{"compound": "the gas-phase reaction Al(N(CH3)2)2(dmap) → Al(N(CH3)2)(dmap) + N(CH3)2", "system": "dmap: 1-dimethylamino-2-propoxide", "method": "r²SCAN-D4//PBE0-D3(BJ)", "remark": "not checked against measurements", "reaction enthalpy at 298 K [kJ/mol]": 363.8}
{"compound": "silver impurity at the asymmetric Σ9 CSL boundary on (111)/(-1-15), tilted about [1-10], in fcc Cu", "system": "one impurity atom per 1.00 nm²", "method": "DFT (PBEsol)", "remark": "the same calculation in r2SCAN missed its lab check", "segregation energy from a substitutional site in bulk Cu (negative if bound) (most stable site) [eV]": -0.43}
{"compound": "wurtzite GaN with Mg on 18.8% of the cation sites and compensating vacancies on 6.25% of the N sites", "system": "stress-free, one quasi-random Ga39Mg9N45 cell, single domain", "method": "DFT (PBEsol)", "remark": "the same calculation in r2SCAN+rVV10 missed its lab check", "piezoelectric constant d33 [pm/V]": 4.6, "piezoelectric constant d31 [pm/V]": -2.2, "piezoelectric constant d15 [pm/V]": -4.6, "piezoelectric constant d33,f of a clamped film (along c) [pm/V]": 3.29}
{"compound": "HfO2 with the monoclinic P21/c crystal structure", "system": "+2% biaxial strain relative to the polar phase's (101) plane, lowest-energy orientation for this phase", "method": "r²SCAN+rVV10", "remark": "not checked against measurements", "shortest edge of the pseudocubic cell [Å]": 4.990, "middle edge of the pseudocubic cell [Å]": 5.089, "longest edge of the pseudocubic cell [Å]": 5.119}
{"compound": "gaseous PH(NHMe)2⁺", "system": "doublet, cation of: bis(methylamino)phosphine", "method": "ωB97X-D3(BJ)", "zero-point energy [eV]": 3.274}
{"compound": "H-covered Si(001)-2×1", "system": "reaction SiHCl3(g) + H* → SiHCl2* + HCl(g) (exchange with a surface group; the two bonds swap partners) at a surface Si atom, 2.36 nm² cell", "method": "r²SCAN+rVV10", "Si-Si distance at the transition state (a bond that the reaction forms) [Å]": 2.70, "Cl-H distance at the transition state (a bond that the reaction forms) [Å]": 1.88, "Si-Cl distance at the transition state (a bond that the reaction breaks) [Å]": 2.80, "Si-H distance at the transition state (a bond that the reaction breaks) [Å]": 1.74, "lower bound on the transition state's imaginary frequency [cm-1]": 547}
{"compound": "RuAl", "space_group": "Pm-3m, No. 221", "system": "random substitution of aluminum by sulfur, 6.1 defects per 100 lattice sites, i.e. 12% of the Al sublattice, static lattice, directionally averaged", "method": "PBEsol + Kubo-Greenwood", "remark": "not checked against measurements", "residual resistivity [μΩ cm]": 22.4, "residual resistivity per defect concentration [μΩ cm per % of sites]": 3.7}
{"compound": "4H-SiC", "system": "arsenic replacing silicon, 4H polytype, quasicubic silicon site, +1 charge state, defect density 1 × 10²⁰ cm⁻³, without phonon-electron scattering", "method": "r²SCAN + T-matrix and Boltzmann transport", "remark": "this method missed its lab check on dopants that give free carriers; the defect's scattering is probably a little low", "mean phonon-defect scattering rate from the force-constant change alone (2 THz) [ns⁻¹]": 0.0028, "mean phonon-defect scattering rate from the force-constant change alone (3 THz) [ns⁻¹]": 0.017, "mean phonon-defect scattering rate from the force-constant change alone (4 THz) [ns⁻¹]": 0.061, "mean phonon-defect scattering rate from the force-constant change alone (6 THz) [ns⁻¹]": 0.34, "mean phonon-defect scattering rate from the force-constant change alone (8 THz) [ns⁻¹]": 1.8, "mean phonon-defect scattering rate from the force-constant change alone (12 THz) [ns⁻¹]": 4.4}